Simulation summary

TiCo4Pt (F-43m, no. 216)
functional: PBEsol
E_f: -0.28 eV atom⁻¹

Mg4RuAu3 (P4/mmm, no. 123)
functional: PET-OMat-S (machine-learned potential)
E_f: -0.40 eV atom⁻¹

Co4Ga3Ge (P4/mmm)
functional: PET-OMat-S (machine-learned potential)
E_f: -0.21 eV atom⁻¹

KSiO2H (Cmcm, no. 63)
functional: r2SCAN
remark: doubtful
E_f: -1.57 eV atom⁻¹

Cd5ZnSTe5 (P3m1)
functional: r2SCAN-L
remark: doubtful: it includes the strain energy of another functional's geometry
E_f: -0.54 eV atom⁻¹

AgNa2AsS4 (Pmn2_1, no. 31)
functional: PBEsol
E_f: -0.50 eV atom⁻¹

ZrRuFeGe (F-43m, no. 216)
functional: vdW-DF-C09
E_f: -0.46 eV atom⁻¹

MgZrCuRh (P-42m)
functional: HSE06
E_f: -0.48 eV atom⁻¹

MoNi5 (P-62m, no. 189)
functional: WC
remark: doubtful: it includes the strain energy of another functional's geometry
E_f: -0.07 eV atom⁻¹

C10H8P3O6V (C2, no. 5)
functional: N12
remark: doubtful: it includes the strain energy of another functional's geometry
E_f: -0.36 eV atom⁻¹

Cu3GeO4 (I-42m, no. 121)
functional: r2SCAN
E_f: -0.93 eV atom⁻¹

K2Al2O2TeS (Pmm2, no. 25)
functional: SevenNet-0 (machine-learned potential)
E_f: -1.52 eV atom⁻¹

HgZr2Mo (P4/mmm, no. 123)
functional: revTPSS
E_f: -0.22 eV atom⁻¹

SnAt2 (P6_3mc, no. 186)
functional: rev-vdW-DF2
E_f: -0.60 eV atom⁻¹

W6Fe7 (R-3m, no. 166)
functional: HSE06
remark: doubtful: it includes the strain energy of another functional's geometry
E_f: 0.36 eV atom⁻¹

RePtS2Se2 (Cm, no. 8)
functional: rev-vdW-DF2
E_f: -0.21 eV atom⁻¹

La5Zn2Sn (I4/mcm, no. 140)
functional: LDA
remark: doubtful: it includes the strain energy of another functional's geometry
E_f: -0.34 eV atom⁻¹

InAl2GaSb3As (Pm)
functional: r2SCAN+D3(BJ)
remark: doubtful: it includes the strain energy of another functional's geometry
E_f: -0.22 eV atom⁻¹

BaAg2SiS3Se (P2_1, no. 4)
functional: mBEEF
remark: doubtful: it includes the strain energy of another functional's geometry
E_f: -1.00 eV atom⁻¹

Ni3Au2AgGe2 (Amm2, no. 38)
functional: PET-OMat-S (machine-learned potential)
E_f: 0.01 eV atom⁻¹

Nb3TiSi2Sn2 (P-6m2, no. 187)
functional: optB88-vdW
remark: doubtful: it includes the strain energy of another functional's geometry
E_f: -0.21 eV atom⁻¹

Ca3HfSnO7 (I4mm, no. 107)
functional: WC
remark: doubtful: it includes the strain energy of another functional's geometry
E_f: -2.86 eV atom⁻¹

CuAgAl2S2Te2 (C2, no. 5), P1 atomic arrangement with 50% mixed pairs
functional: MACE-MPA-0 (machine-learned potential)
E_f: -0.52 eV atom⁻¹

Ca2TaTiO6 (R3, no. 146)
functional: r2SCAN
E_f: -3.34 eV atom⁻¹